DFT results

We ran DFT-PBEsol on a (0001)-oriented film of Al (about 7 Å thick, with Ag for the outermost Al) (remark: doubtful) and found that its DOS within ~0.2 eV of EF is 0.509 states/eV per atom.
When Ta3W4Mo [Pmm2] is calculated with DFT-r2SCAN (remark: doubtful: it includes the strain energy of another functional's geometry), the ΔHf is 0.08 eV/atom.